Computed values

formula; space group; theory; magnetic moment [μ_B/atom]
AgZnVF₆; P3̄1c, trigonal; r2SCAN; 0.22